Li<sub>2</sub>AuCd<sub>2</sub> (C2/m) by r2SCAN => n(Au 5d) per atom summed over filled states 9.8, DOS-weighted average of E − E<sub>F</sub> over occupied Au 5d states -4.66 eV, n(Cd 4d) per atom summed over filled states 10, DOS-weighted average of E − E<sub>F</sub> over occupied Cd 4d states -9.14 eV